{"compound": "beta-Si₃N₄", "space_group": "P6₃/m", "system": "vacancy–Hf complex (Va_N–Hf_Si), charge 0, spin 1/2, on the N site with 3 Si at a mean 1.73 Å, about Cs symmetry, nucleus: Hf with 4 N at 2.01 to 2.74 Å, part of the defect and with the most spin", "method": "PBEsol on HSE06 geometries", "atomic spin population (Voronoi partitioning) [electrons]": 0.260}
{"compound": "3C-SiC", "system": "Co substituting for Si (Co_Si), 3C polytype, charge -1, spin 2, about D2d symmetry, nucleus: C with 4 Si at 1.88 to 1.90 Å, 4.76 Å from the atom with the most spin, mean of 4 alike", "method": "r2SCAN on HSE06 geometries", "atomic spin population (Voronoi partitioning) [electrons]": 0.022}
{"compound": "zinc-blende InP", "space_group": "F4̄3m", "system": "vacancy–Se complex (Va_In–Se_P), charge -1, spin 1/2, about Cs symmetry, nucleus: In with 4 P at 2.54 to 2.57 Å, 2.55 Å from the atom with the most spin, mean of 2 alike", "method": "HSE06", "atomic spin population (Voronoi partitioning) [electrons]": 0.004, "integrated s spin density inside the atomic PAW sphere [electrons]": -0.004, "p-projected spin magnetization within the atom's PAW sphere [electrons]": -0.004, "Nd↑ − Nd↓ in the atom's PAW sphere [electrons]": 0.010}
{"compound": "cubic Y2O3", "space_group": "Ia-3", "system": "Fe on Y's site, charge +1, spin 2, on the Y site with 6 O at a mean 2.28 Å, about Ci symmetry, nucleus: Y with 6 O at 2.23 to 2.43 Å, 3.47 Å from the atom with the most spin, mean of 2 alike", "method": "PBEsol on HSE06 geometries", "atomic spin population (Voronoi partitioning) [electrons]": 0.004}